Calculated properties

formula; system; method; remark; result
aqueous oxidation of the Si-Si bond of SiH3-SiH3 (a cluster model of silicon) by H2O2; with 3 extra water molecules treated explicitly, 1 mol L⁻¹ etchant, oxidation via a multistep mechanism; DLPNO-CCSD(T)/CBS//B3LYP-D4 plus ωB97M-V/SMD solvation; this method missed its lab check; "G_rel of the reactant complex (RC) at 25 °C, with the infinitely separated reactants set to zero 28.9 kJ/mol; ΔG_TS1 vs. isolated reactants (Si–O bond making plus 2 H transfers, T = 25 °C) 120.9 kJ/mol; ΔG of the adduct intermediate with respect to the separate reactants at 25 °C 120.6 kJ/mol; ΔG(25 °C) for separated reactants → TS2 (Si–Si and O–O cleavage with Si–O formation and H transfer) 143.1 kJ/mol; Gibbs free energy of the product complex relative to the separated reactants at 25 °C -479.5 kJ/mol"
Si-O bond breaking by H2O in the water-solvated Si(OH)2F-OSi(OH)3 cluster model of SiO2; 3 additional explicit water molecules, pure water, associative mechanism; ωB97M-V/SMD//B3LYP-D4; this method missed its lab check; "G_rel of the reactant complex (RC) at 25 °C, with the infinitely separated reactants set to zero 1.9 kJ/mol; Gibbs free energy change at 25 °C from the separated reactants to transition state 1 (Si-O bond-forming step) 32.1 kJ/mol; G(first intermediate, adduct) − G(separated reactants) at 25 °C 27.1 kJ/mol; Gibbs free energy of the second intermediate (adduct) relative to the separated reactants at 25 °C 50.8 kJ/mol; relative Gibbs energy of intermediate 3 (adduct, 25 °C, separated reactants = 0) 45.8 kJ/mol; fourth transition-state free energy with respect to infinitely separated reactants (silicon–oxygen bond cleavage, 25 °C) 49.3 kJ/mol"